At the r²SCANh level, Th2SiGeO8 (I-4m2) (remark: doubtful: it includes the strain energy of another functional's geometry) shows a mixing enthalpy with respect to I41/amd ThSiO4 and I41/amd ThGeO4 of 4.874 meV/atom. At the PET-OMat-S (machine-learned potential) level, SnSi3 (R3m) shows a V/N of 23.9 Å³ per atom. At the rev-vdW-DF2 level, an ultrathin sheet of α-AgF2 (No. 61) (number of layers: 4) shows a work function φ of 7.08 eV. At the DFT-r2SCAN level, a neutral In interstitial in CuPt-ordered GaInAs2 (R3m) (28-atom cell) shows a largest displacement of a host atom of 1.509 Å. According to DFT-PBEsol, the (010) surface of In2SbBi (P21/m) (4.8 Å film) has a specific surface energy of 0.41 J/m2. At the r²SCAN+D3(BJ) level, an ultrathin sheet of HfZrSe2Te2 (No. 10) (1-layer-thick film) shows a formation energy of -1.19 eV per atom. At the DFT (LDA) level, the Pb2SeTe(11-20) surface (No. 166) (d_slab = 6.7 Å) shows a specific surface energy of 0.66 J/m2. At the PBE+D3(BJ) level, HfTiCl8 (No. 3) shows a length of lattice vector a of 6.062 Å, a b lattice parameter of 7.343 Å and a c lattice constant of 6.232 Å. At the DFT-PBEsol level, an oxygen atom occupying a nitrogen lattice site (site 4 of 8) in SiGe5N8 (No. 6) (1 of 16 replaced) (remark: doubtful) shows a substitution energy E_sub of -0.44 eV. At the DFT-PBE level, the (110) surface of Pt2Mo-type MoNi2 (Immm) (4.2 Å film) shows a work function φ of 4.89 eV. According to DFT-PBE, a (110)-oriented film of K (thickness ~11 Å, Mg replacing the outermost K atoms) has an avg. NN distance rNN of 3.702 Å, a height difference Δz between the highest and lowest atoms of 5.228 Å and a separation between a replacement atom and the closest atom in the rest of the thin film of 3.702 Å. According to optB88-vdW, an ultrathin sheet of HfZrSe2S2 has an IP of 5.99 eV. At the vdW-DF2 level, a neutral vacant aluminum site in TiRhCoAl (No. 99) (pure-element reservoirs, 32-atom supercell) (remark: doubtful: it includes the strain energy of another functional's geometry) shows an energy of formation of 1.09 eV. At the HSE06@PBE level, the (110) surface of BeSnP2 (I-42d) (5.7 Å film) shows an IP of 5.68 eV. According to DFT-PBE, a neutral Cu-on-Mg antisite in MgCu2 (Fd-3m) (24-atom cell) has an electronic density of states near the Fermi level (within about 0.4 eV) of 0.367 states/eV per atom. At the AM05 level, the fluorite-type CoSi2(111) surface (d_slab = 12.3 Å) shows an electronic density of states near the Fermi level (within about 0.2 eV) of 0.515 states/eV per atom. At the WC level, the Pb3C2Ge(11-20) surface (No. 156) (d_slab = 7.8 Å) shows an electronic density of states near the Fermi level (within about 0.2 eV) of 0.382 states/eV per atom. At the rVV10 level, ScSnGeSbTe5 (No. 156) shows an elastic tensor component C44 of 29.04 GPa, a Γ-point frequency of the computational cell's topmost phonon branch of 211.8 cm⁻¹, a mixing enthalpy with respect to P3m1 ScGe2SbTe5 and P3m1 ScSn2SbTe5 of 2.671 meV/atom and a Poisson's ratio νH in the Hill approximation of 0.255. At the PBE0@PBE level, the BaHfS3(11-20) surface (No. 156) (d_slab = 4.4 Å) shows an IP of 6.44 eV. At the DFT-PBE level, ZrWGa6 (No. 12) shows an electronic density of states near the Fermi level (within about 0.4 eV) of 0.335 states/eV per atom. At the DFT-PBE level, a mercury atom occupying a gallium lattice site (next to 3 P and 1 Sb) in Ga5P2As2Sb (No. 8) (1 of 15 replaced) shows a calculated E_LUMO − E_HOMO of 0.000 eV. According to PET-OMat-S (machine-learned potential), the HfSi(10-10) surface (No. 194) (d_slab = 6.5 Å) has a specific surface energy of 1.30 J/m2. According to BLYP, the NiB(100) surface (No. 63) (d_slab = 7.2 Å) has an electronic density of states near the Fermi level (within about 0.2 eV) of 0.322 states/eV per atom. At the PET-OMat-S (machine-learned potential) level, the chalcopyrite CuInSe2(110) surface (No. 122) (d_slab = 4.1 Å) shows a specific surface energy of 0.28 J/m2.